With r²SCAN on HSE06 geometries, we obtain for interstitial carbon paired with interstitial carbon (C_i–C_i) in diamond cubic Si (charge -1, spin 1/2, about Cs symmetry, nucleus: Si with 4 Si at 2.31 to 2.36 Å, 3.35 Å from the atom with the most spin, mean of 2 alike) a net spin on the atom (in its Voronoi cell) of 0.034 electrons.